{"formula": "ruthenium tantalum oxide (RuTaO4)", "sg": "I41md, tetragonal", "case": "neutral missing O atom, O-rich regime", "xc": "DFT-r2SCAN", "formation energy E_f [eV]": 4.79}
{"formula": "Al2 Ca4 Sb2 Te3", "sg": "R-3m, rhombohedral", "case": "neutral missing Te atom, Te-rich regime", "xc": "r²SCAN+rVV10", "formation energy E_f [eV]": 4.50}
{"formula": "Ag2GeTeS2", "sg": "Imm2", "case": "neutral Ge vacancy, Ge-rich", "xc": "r²SCAN+rVV10", "formation energy E_f [eV]": 2.19}
{"formula": "zinc sulfide (Zn24S23)", "sg": "Pm, monoclinic", "case": "neutral missing Zn atom, Zn-rich regime", "xc": "DFT (LDA)", "formation energy E_f [eV]": 0.71}